Crystal; System; Method; Remark; Result
bare W(110); "surface W atom (bonded to 10 W, and to O and Cl of the adsorbate; 0.1 Å above the adsorbate-free surface's top heavy atom) beside reacted MoOCl4 (split into Cl2Mo (on W), O (on W) and 2 × Cl (on W)), coverage 0.88 per nm²"; r2SCAN on r2SCAN+rVV10 geometries; other products may be lower; "net Bader charge of the tungsten atom in the ground state 0.43 e; QTAIM charge of W in the presence of the core hole, including the hole's charge -0.11 e"
CH₃CCHC(CH₂)O* → CH₃CCHCCH₂* + O* on Al/Co-terminated CoAl(110); -; rev-vdW-DF2; -; "C–O distance in the transition state, breaking bond 1.75 angstrom; ν_imag of the transition state (magnitude, slab frozen) 420 cm⁻¹; net Bader charge of the adsorbate at the transition state -2.16 e; ΔZPE‡ (forward) -0.10 eV"
O₂(ads) on Ir(111) with an initial EtCp coverage of 1.9 per nm²; 1.61 nm² cell; optB88-vdW//rev-vdW-DF2; the same calculation in rev-vdW-DF2 missed its lab check on clean surfaces; E_ad (negative = bound) -1.72 eV
Re single atom on a free-standing 1H-MoS₂ monolayer with a single O-for-S substitution in the top S layer; -; r2SCAN+rVV10; "this method missed its lab check; a second code binds it more weakly"; "maximum binding energy over all sites, relative to the free atom (positive = bound) 3.47 eV; transition-state energy relative to the isolated atom, for passage through the sheet -0.27 eV"
reaction Ti(N(CH3)2)(NH2)(Cp)* → Ti(N(CH3)2)(Cp)* + NH2* on N/Ti-terminated TiN(100); -; RPBE//rev-vdW-DF2; -; E_a from the adsorbed reactant 1.31 eV
wurtzite GaN with Lu on 8.33% of the cation sites; (0001) film at -3% biaxial strain, one quasi-random Ga44Lu4N48 cell; r2SCAN; not checked against measurements; "unit-cell dimension a 3.131 angstrom; c-axis length 5.313 angstrom"
the aqueous cleavage of the Ga-P bond of Ga(OH)2(H2O)-PH2 (a cluster model of GaP) by acid hydrolysis with H3O⁺; 4 further explicit waters, etchant at 1 mol/L, hydrolysis; ωB97M-V/SMD//B3LYP-D4; "this method missed its lab check; the metal has fewer neighbors than in many solids, so may react far more easily than its film; the metal may hold too few waters; ωB97M-V's barriers on metals are below measured ones"; "electronic part (gas phase) of the Gibbs activation barrier at 25 °C 99.0 kJ mol⁻¹; solvation part of ΔG_act (continuum model, T = 25 °C) -19.0 kJ mol⁻¹; vibrational zero-point term in the activation Gibbs energy at T = 25 °C -12.3 kJ mol⁻¹; thermal contribution to the activation enthalpy (excluding zero-point energy) at 25 °C -2.3 kJ mol⁻¹; contribution of the entropy of activation to ΔG‡ at 25 °C (−TΔS‡) 5.1 kJ mol⁻¹"
isolated system of one neutral iron atom and one neutral iridium atom; lowest electronic state found, spin-unrestricted; scalar-relativistic MP2; unlike r2SCAN's; net number of unpaired electrons at 1.5 Å 1
the gas-phase reaction Si(NMe2)3(NEtMe) → Si(NMe2)2(NEtMe) + NMe2; -; r2SCAN-D4//PBE0-D3(BJ); not checked against measurements; bond dissociation enthalpy at 298 K 374.3 kJ mol⁻¹
metal-insulator-metal stack of monoclinic (001) HfO₂ with (111) TiN electrodes; mean line of the regular Ti atoms inside the electrode in a stack; PBEsol ΔSCF on r2SCAN geometries; one small model of the interface; BE(Ti 2p3/2) from the Fermi level after calibration against a single measured line 455.64 eV
dissociative electron attachment to gas-phase SiHF₂ yielding SiF₂⁻ + H; -; CCSD(T)//ωB97X-D3(BJ); not checked against measurements; thermochemical threshold at 0 K 1.48 eV
Gd,Sc-codoped polar orthorhombic (Pca2_1) ZrO₂ with Gd on 3.12% and Sc on 3.12% of the cation sites and compensating vacancies on 1.56% of the O sites; stress-free, one quasi-random Zr30GdScO63 cell, uniform polarization reversal with oxygen crossing the cation planes, through Pbcm; r2SCAN+rVV10; "this method missed its lab check; real films switch at far lower fields"; "intrinsic switching field from the maximum slope of the energy path, forward 14.7 MV/cm; E_c,int from the path's maximum slope, backward direction 14.1 MV/cm"
cyclo[CH(SiCl₃)CHCHCHCH](ads) on CoSi₂(111), Si-terminated; -; rev-vdW-DF2; this method missed its lab check; "E_ad (negative = bound) -0.77 eV; formation energy (gas-phase reference states: HCl, SiH₄, CH₄, H₂) 2.67 eV"
the gas-phase ion-pair formation e⁻ + SiMe2(OSiMe3) → SiMe2⁺ + OSiMe3⁻ + e⁻; -; r2SCAN-D4//ωB97X-D3(BJ); not checked against measurements; thermochemical threshold at 0 K 9.38 eV
regular Ge-Ge bond site in the near-interface region of Ge(001) with a nitrided GeO₂ dielectric; 1.1 Å into the Ge from interface 2, total charge 0, reaction: among the atoms of Ge-Ge + HF, a step that breaks Ge-Ge and F-H and forms Ge-H, Ge-H and Ge-F; HISS; "one path at one site in one model; a more direct path may be much lower; not checked against measurements"; "forward energy barrier 2.05 eV; E_a,rev 1.26 eV"
gas-phase reaction Ru(allyl)2(cod) + H2 → Ru(allyl)H(cod) + propene; cod: 1,5-cyclooctadiene; ωB97M-V//PBE0-D3(BJ); "not checked against measurements; oxidative addition wasn't searched"; "one-step activation enthalpy at 298 K relative to the separated reactants 111.2 kJ mol⁻¹; ΔG‡ (298 K, 1 bar), one step, relative to separated reactants 139 kJ mol⁻¹; ΔG‡ (500 K, 1 bar), one step, relative to separated reactants 161 kJ mol⁻¹; ΔG‡ (700 K, 1 bar), one step, relative to separated reactants 184 kJ mol⁻¹"